First-principles data

Ir$_{3}$Ga/Ir(111) under +2% strain at 200 °C | VASP (RPBE) | d-band center: -1.79 eV | energy change of the most favourable swap with the second atomic layer: -0.29 eV | adsorption energy (ΔE$_{ads}$) for CO: -1.74 eV | ν$_{M}$–CO (atop): 513 cm⁻¹ | C–O stretching mode of atop-bound CO: 2043 cm⁻¹
Pt$_{3}$Ag/Co/Rh(111) (ε = −1%) | RPBE | d-band center: -2.65 eV | energy change of the most favourable swap with the second atomic layer: 0.41 eV | signed deviation of OH from the scaling relation: 0.07 eV
Pt/Rh/Ru(0001) slab with an applied strain of −2% | VASP (RPBE) | d-band center: -2.40 eV | energy change of the most favourable swap with the second atomic layer: 0.39 eV | signed deviation of OH from the scaling relation: 0.26 eV | oxygen reduction overpotential: 0.489 V | overpotential for the hydrogen evolution reaction: 0.12 V
Rh3Au/Pt(111) at +2% strain, 200 °C | Our DFT code (PBE) | d-band center: -1.61 eV | energy change of the most favourable swap with the second atomic layer: -0.38 eV | C–O stretching mode of atop-bound CO: 2024 cm⁻¹ | desorption temperature T$_{des}$: 608 K | adsorbed CO coverage: 0.74 ML
Pt$_{3}$Ga/Ir(111) under −2% strain at 150 °C | VASP (RPBE) | d-band center: -2.43 eV | energy change of the most favourable swap with the second atomic layer: 0.53 eV | adsorption energy (ΔE$_{ads}$) for CO: -1.09 eV | ν$_{M}$–CO (atop): 493 cm⁻¹
Pt/Re/Ru(0001) at 220 °C | Our DFT code (PBE) | d-band center: -3.02 eV | energy change of the most favourable swap with the second atomic layer: 1.09 eV | adsorption energy (ΔE$_{ads}$) for CO: -1.16 eV | ν$_{M}$–CO (atop): 443 cm⁻¹ | C–O stretching mode of atop-bound CO: 2062 cm⁻¹
Pt(111) | RPBE | d-band center: -2.15 eV | energy change of the most favourable swap with the second atomic layer: 0.00 eV